First-principles data

1. Cu2EuGaO7Sr2 [Ima2]: DFT-r2SCAN (remark: without LO-TO splitting) highest optical phonon frequency at Γ 679 cm^-1